Calculated properties

| crystal | symmetry | method | result |
|---|---|---|---|
| orthorhombic CuCa₂Ge₃ | Fmmm, orthorhombic | r2SCAN | principal component of the electric field gradient at the copper site 3.80 ×10²¹ V/m²; copper electric field gradient (EFG) asymmetry parameter 0.02; magnitude of the Cu quadrupole coupling constant 20.2 MHz; highest Cu NQR frequency 10.1 MHz |
| Sr2LaYS4 | P2/m | r²SCAN+rVV10 | volume 24.8 Å³ per atom |